Simulation summary

gas-phase dissociative electron attachment e⁻ + MoCl4(PMe3)2 → MoCl4(PMe3)⁻ + PMe3 by ωB97M-V//ωB97X-D3(BJ) (remark: not checked against measurements) => 0 K thermochemical limit for the reaction -1.49 eV
the gas-phase dissociative electron attachment e⁻ + SiCl4 → SiCl3⁻ + Cl by PBE0-D3(BJ)//ωB97X-D3(BJ) (remark: not checked against measurements) => 0 K thermochemical limit for the reaction 1.76 eV
gas-phase dissociative ionization e⁻ + Me2S → SMe + CH3⁺ + 2 e⁻, parent molecule: dimethyl sulfide by CCSD(T)//ωB97X-D3(BJ) (remark: not checked against measurements) => 0 K thermochemical limit for the reaction 12.88 eV
the gas-phase dissociative ionization e⁻ + GeCl3(NH2) → GeCl2(NH2) + Cl⁺ + 2 e⁻ by CCSD(T)//ωB97X-D3(BJ) (remark: not checked against measurements) => 0 K thermochemical limit for the reaction 16.81 eV